Simulation summary

## Pb2SnZr3O9 (lead tin zirconium oxide) (P4/mmm), on the lattice of Pb2SnTi3O9
PBEsol results
hole mass (harmonic mean over directions): 0.373 m_e